Calculated properties

Mg2Ge(110) on LiRhO2(10-14) | r²SCAN+rVV10 with HSE06 band edges | E_v(Mg2Ge) - E_v(LiRhO2): 1.12 eV | E_c(Mg2Ge) - E_c(LiRhO2): -1.84 eV
Na3OCl(100) on InGaSb2(100) [zincblende (110)], lattice match 4 | r²SCAN+rVV10 with HSE06 band edges | E_v(Na3OCl) - E_v(InGaSb2): -2.60 eV | E_c(Na3OCl) - E_c(InGaSb2): 0.945 eV
P4/nmm SnO(001) on Fm-3m BaO(100), fit 2 | r²SCAN+rVV10 with HSE06 band edges | E_v(SnO) - E_v(BaO): 0.300 eV | E_c(SnO) - E_c(BaO): -2.68 eV
hexagonal MoTe2(0001) on zinc-blende BN(110) | r²SCAN+rVV10 with HSE06 band edges | E_v(MoTe2) - E_v(BN): 2.76 eV | E_c(MoTe2) - E_c(BN): -1.82 eV